First-principles data

| crystal | symmetry | theory | result |
|---|---|---|---|
| Na2ScNpTe4 (sodium scandium neptunium telluride) | P2/m | r2SCAN+rVV10 | shortest Sc–Te bond length 2.97 Å; shortest Np–Te bond length 3.12 Å; shortest Na–Te bond length 3.14 Å |
| Li4SmTb3Se8 (lithium samarium terbium selenide) | R-3m | r²SCAN | shortest Li–Se bond length 2.83 Å; shortest Tb–Se bond length 2.87 Å; shortest Sm–Se bond length 2.90 Å |